Simulation summary

formula & space group & system & method & remark & result \\
\hline
tetragonal AlGa₆N₈Y & P4̄2m & neutral Al self-interstitial, calculated in a cell of 32 atoms & DFT (r2SCAN) & doubtful: two programs disagree under PBEsol & total magnetic moment per cell 1 μ_B \\
rhombohedral BiPSc₂(112̄0) slab & R3̄m & 3.8 Å thick film & BEEF-vdW & - & VBM depth below vacuum 4.80 eV \\
PdCuZnAl & P4mm & In substituting for Zn, 1 in 8 & r²SCAN+SOC & - & electronic density of states near the Fermi level (within about 0.4 eV) 0.266 states/eV per atom \\
Cd4HgS2Se3 & Cm & - & Stillinger-Weber (force field) & - & K0 57 GPa \\